Simulation summary

Calculations on the point defect In_Al (next to 6 Al, 2 Cu, 4 Ni and 2 Pt) in PtNi2Cu3Al6 (I4mm) (8.33% In) with BEEF-vdW yield an electronic DOS in a window of about ±0.4 eV centered on the Fermi energy of 0.246 states/eV per atom. With TM, we obtain for the Al5P4As(010) surface (Cm) (5.8 Å film) a conduction band minimum below the vacuum level of 5.11 eV. Calculations on Sc2ZrCoCu2Al3 (Amm2) with GGA-PBEsol (remark: without LO-TO splitting) yield a highest-frequency Γ mode without LO–TO splitting of 361 cm^-1. With r2SCAN meta-GGA, we obtain for the point defect Sb_P in beta′-LiNiPO4 (1 in 6) a net spin magnetic moment per cell of 12 μB and a largest single-site spin moment (m_max) of 1.717 μB. Calculations on the (10-10) surface of MoPt5 (P-62m) (16.6 Å film) with r²SCAN+SOC yield a work function of 5.28 eV. With WC, we obtain for the face-centered cubic Rh(001) surface (17.0 Å film) an electronic DOS in a window of about ±0.2 eV centered on the Fermi energy of 1.414 states/eV per atom. Calculations on the point defect Ni_Pt (site 1 of 3) in Sr2Pt4Ga3As (C222) (1 in 12) with SOGGA (remark: doubtful: the cells may differ in a second way, such as a distortion that only some of them made, so their differences needn't come from the stated change) yield an electronic DOS in a window of about ±0.4 eV centered on the Fermi energy of 0.447 states/eV per atom. Calculations on the Ta5Rh4Pt(110) surface (P4/mmm) (6.0 Å film) with DFT-LDA yield an electronic DOS in a window of about ±0.2 eV centered on the Fermi energy of 0.957 states/eV per atom. Calculations on the AuCoS2(010) surface (P2/c) (9.9 Å film) with r2SCAN meta-GGA yield an E_surf of 0.71 J m⁻². With PET-OMAD-S (machine-learned potential), we obtain for Ru3Pd3Al2Ga4 (C2/m) a bulk modulus B of 177 GPa. With DFT-LDA, we obtain for the Pb3S2Te(010) surface (C2/c) (19.5 Å film) a conduction band minimum below the vacuum level of 4.60 eV. Calculations on the point defect Ga_In (site 1 of 6) in AgIn6Au5Sn3 (P1) (1 in 12) with r2SCAN meta-GGA (remark: doubtful: it includes the strain energy of another functional's geometry) yield a substitution energy E_sub of 0.28 eV. With HSE06 hybrid DFT, we obtain for NiAg2Cu5 (Cm) an electronic DOS in a window of about ±0.4 eV centered on the Fermi energy of 0.296 states/eV per atom. With r2SCAN meta-GGA, we obtain for the neutral point defect Ca_Zn in Ca2Pt4ZnSi3 (P-4m2) (40-atom cell, from the pure elements) a formation enthalpy of 0.60 eV. Calculations on the point defect Pb_Al (site 2 of 3) in GaAl3As4 (P3m1) (1 in 12) with r²SCAN+rVV10 (remark: doubtful: it includes the strain energy of another functional's geometry) yield a substitution energy E_sub of 2.30 eV. Calculations on the point defect Mg_Si (site 3 of 7) in GeSi7 (Cm) (7.14% Mg) with r2SCAN meta-GGA yield a lattice parameter a of 13.12 Å, a unit-cell edge length b of 3.886 Å, a lattice parameter c of 6.729 Å, an avg. dopant–NN distance (4 neighbors) of 2.578 Å and an atomic volume change ΔΩ/Ω0 of 3.693 %. Calculations on the (11-20) surface of Co3PdNi2 (P-6m2) (5.1 Å film) with r2SCAN meta-GGA yield a net magnetization of 1.31 Bohr magnetons per atom. With GGA-PBEsol, we obtain for Cd3In2O6 (R3m) an elastic stiffness constant C33 of 182.6 GPa, an elastic stiffness constant C44 of 21.47 GPa and a νH of 0.408. Calculations on Pb substituting for Sr in SrH2O2 (Pnma) (1 in 8) with DFT-LDA (remark: doubtful: it includes the strain energy of another functional's geometry) yield a substitution energy E_sub of 4.31 eV. With MGGAC, we obtain for Pd5AuInBi (Immm) (remark: doubtful) an electronic DOS in a window of about ±0.4 eV centered on the Fermi energy of 0.394 states/eV per atom. With r²SCAN+SOC, we obtain for the neutral point defect As_Bi in Rh2AsBi (P2_1/c) (32-atom cell) an electronic DOS in a window of about ±0.4 eV centered on the Fermi energy of 0.531 states/eV per atom. With r²SCAN+SOC, we obtain for the point defect Au_Pd in Ba4PdCuZn2 (P-6m2) (1 in 4) an electronic DOS in a window of about ±0.4 eV centered on the Fermi energy of 0.839 states/eV per atom. With GGA-PBEsol, we obtain for LiCuAl2Se4 (I-42m) an electron band mass of 0.18 m_0. With DFT-LDA, we obtain for the Mg2PtSn(0001) surface (P6_3/mmc) (12.6 Å film) a work function of 2.95 eV. Calculations on the neutral point defect Mg_La in MgLa2GeO6 (R-3) (30-atom cell) with GGA-PBEsol yield a net spin magnetic moment per cell of 1 μB and a largest single-site spin moment (m_max) of 0.105 μB. Calculations on the rock salt RaO(110) surface (4.0 Å film) with HSE06 hybrid DFT yield an ionisation energy of 3.60 eV. With HISS, we obtain for a neutral S vacancy (site 2 of 3) in Cd5S3Te2 (Cm) (30-atom cell) a computed widest DOS gap near the Fermi level EF of 2.028 eV and a computed energy gap between occupied and unoccupied states of 2.028 eV. Experimentally, CdS0.6Te0.4 (alloy) has an optical gap of 1.54 eV (film, direct allowed transition, Tauc plot). Calculations on Mg8Au3Sn2 (Cmmm) with N12-SX yield a computed VBM–CBM gap of 0.00 eV. With DFT-LDA, we obtain for Ti2Co3Ni4Al5 (P4mm) (remark: doubtful: it includes the strain energy of another functional's geometry) a formation energy of -0.59 eV/atom. With Stillinger-Weber (force field), we obtain for CdHg2Zn2Te5 (I-4m2) a Hill-averaged shear modulus GH of 17.38 GPa, a Young's modulus (Voigt–Reuss–Hill average) of 46.36 GPa, an elastic stiffness constant C11 of 76.10 GPa, an elastic stiffness constant C12 of 29.15 GPa, an elastic stiffness constant C13 of 36.11 GPa and an elastic stiffness constant C33 of 63.24 GPa. With MS0, we obtain for CsHg2GaSe4 (I222) a harmonic average of the effective mass of holes over crystal directions of 1.704 m_0. Calculations on the point defect Y_Sc in Sc3Pt3CuGe2 (P31m) (1 in 9) with r2SCAN meta-GGA yield an electronic DOS in a window of about ±0.4 eV centered on the Fermi energy of 0.475 states/eV per atom.